Calculated properties

formula; space group; method; remark; formation enthalpy [eV/atom]
Zn₆Se₂Te₃S; P1, triclinic; r2SCAN; -; -0.7
GaB₂N₂P; P3m1, trigonal; r2SCAN+rVV10; -; -0.2
TaPt₃; Pm-3m, cubic; HSE06; -; -0.7
SiSSe; I2₁2₁2₁, orthorhombic; PBEsol; -; -0.5
CsTaN₂; I-42d, tetragonal; r2SCAN; -; -1.2
Hf₂N₂O; C2/m, monoclinic; SevenNet-l3i5 (machine-learned potential); -; -2.2
Sn₂TiS₂Se₄; P3m1, trigonal; PET-OMAD-S+D3(BJ) (machine-learned potential); -; -0.7
SnGe₃; I-42d, tetragonal; PET-OMAD-S (machine-learned potential); -; 0.0
Y₃Zn₂Ga; P-3m1, trigonal; PET-OMat-S (machine-learned potential); -; -0.5
LaAuSO₂; P2₁, monoclinic; PBEsol; -; -1.5
SrLiBi; P-6m2, hexagonal; AM05; -; -0.7
MnIn₂S₂Se₂; P1, triclinic; HSE06; -; -0.8
BeZn₄SeTe₄; Imm2, orthorhombic; PBEsol; -; -0.4
Mg2NiAg; P4/mmm; r2SCAN; -; -0.1
TiMo2Ru; Immm; AM05; -; -0.2
ScAsO₃; R3m, rhombohedral; RPA@r2SCAN; -; -2.6
RbNCO; R3m, rhombohedral; LDA; -; -1.1
Cd₃Hg₃Se₅Te; P3m1, trigonal; PET-OMAD-S (machine-learned potential); -; -0.4
Pb4CdTeSe4; I4/m; HSE06; doubtful: it includes the strain energy of another functional's geometry; -0.6
SrCaCo₄Ge₄; Cmmm, orthorhombic; PBEsol; -; -0.5
BaSiCl4F2; I4/mmm; AM05; -; -2.2
In₆N₂P₂SbAs; P1, triclinic; PBEsol; -; 0.0
Mg₂Hf₂GeO₈; C2, monoclinic; mBEEF; -; -3.0
LaTi2TaO8; I-4m2; r2SCAN+D3(BJ)-ATM; doubtful: it includes the strain energy of another functional's geometry; -3.2